Simulation summary

According to r²SCAN, Ti₄GeC₃ MAX phase (101̄1) (outermost layer Ti, subsurface C (out of TiC), Ge, Ti, Ti, Ti, C, C, TiC, Ti, Ge, C and Ti) has a WF of 3.46 eV.
According to r²SCAN, LaTiNbIr₂ (0 0 1) (space group I4̄m2, tetragonal) (outermost layer half a plane of La, subsurface Ir) has a WF of 2.60 eV.
At the r²SCAN level, the (101) surface of BaMg2Pt2 (space group I4/mmm) (ending in half a plane of Ba over Mg) shows a WF of 2.25 eV.
At the r²SCAN level, Ti₅Mn₄Fe (0 0 1) (space group P4/mmm, tetragonal) (outermost layer Mn, subsurface Ti, Mn, Ti, Mn and Ti) shows a WF of 3.62 eV.
According to r²SCAN, Ba₂IrPtIn₄ (0 1 0) (space group Amm2, orthorhombic) (outermost layer Ba₂IrPtIn₄, subsurface Ba₂IrPtIn₄) has a WF of 3.44 eV.
At the r²SCAN level, FeCr₂Te₄ (0 0 1) (space group C2/m, monoclinic) (outermost layer Te, subsurface Fe) shows a WF of 5.18 eV.
At the r²SCAN level, rhombohedral CuTi₂S₄ (0001) (outermost layer Cu, subsurface 4 S) shows a WF of 4.92 eV.
According to r²SCAN, skutterudite iridium triphosphide (1 1 0) (outermost layer 2 P, subsurface Ir₂P₂) has a WF of 5.20 eV.
At the r²SCAN level, ZrIrSi (0 0 1) (space group Pnma, orthorhombic) (outermost layer Ir, subsurface Si) shows a WF of 4.31 eV.
At the r²SCAN level, CaNiAl₆ (1 0 2) (space group P4/mmm, tetragonal) (outermost layer Al, subsurface 2 Al) shows a WF of 4.28 eV.
According to r²SCAN, Ti₆Ge₅ (0 1 0) (space group Ibam, orthorhombic) (outermost layer half a plane of Ge, subsurface Ti) has a WF of 4.45 eV.
According to r²SCAN, Cr3Si-type triniobium aluminide (1 0 0) (outermost layer Nb, subsurface Nb₂Al) has a WF of 3.69 eV.
At the r²SCAN level, ScZn₂ (101̄1) (space group P6₃/mmc, hexagonal) (outermost layer ScZn, subsurface Zn) shows a WF of 3.82 eV.
According to r²SCAN, LaFeRhGe₂ (1 0 3) (space group I4̄m2, tetragonal) (outermost layer Rh, subsurface Ge) has a WF of 4.04 eV.
At the r²SCAN+rVV10 level, LiBa₂N (1 1 0) (space group P4₂/nmc, tetragonal) (outermost layer LiBa, subsurface N) shows a WF of 2.19 eV.
According to r²SCAN, BaSrAg₃ (0 2 1) (space group Cmcm, orthorhombic) (outermost layer BaAg, subsurface Ag) has a WF of 2.73 eV.